| Crystal | Space group | System | Method | Result |
|---|---|---|---|---|
| MgS2 | R-3m | - | r2SCAN | lattice constant a 3.943 Å; lattice constant c 13.72 Å; density 2.385 g/cm³; mean distance to the nearest neighbour 2.257 Å; shortest distance between two atoms 2.089 Å |
| TiSi3C4 | P-4m2, No. 115 | substitutional Hf on the Ti site (HfTi), 1 out of 4 | PET-OMat-S (machine-learned potential) | substitution energy 0.22 eV |
| NiAs-type CrSb | P63/mmc | (11-20) surface, 8.0 Å film | PBE | density of states within about 0.4 eV of the Fermi level 0.618 states/eV per atom; spin polarisation near the Fermi level 42.56 %; largest spin moment on one atom 3.311 μB |
| half-Heusler BiCoZr(110) slab | - | 11.0 Å slab | r2SCAN | surface energy 1.59 J/m² |
| SnPbSTe(11-20) slab | R3m, No. 160 | 8.6 Å slab | LDA | electron affinity 4.00 eV |
| Ga3In3AsSb5 | Cm, No. 8 | - | r2SCAN | energy of mixing from Ga6AsSb5 and In6AsSb5 in the Cm structure 12.74 meV/atom |
| Ni4AuCuSn2 intermetallic | R-3m, No. 166 | neutral Ni antisite on the Sn site (NiSn), relative to the pure elements, supercell of 32 atoms | PBEsol | defect formation energy 1.31 eV |
| NiAl2 intermetallic | Immm, No. 71 | (001) face, 12.0 Å slab | PBE | density of states within about 0.2 eV of the Fermi level 0.510 states/eV per atom |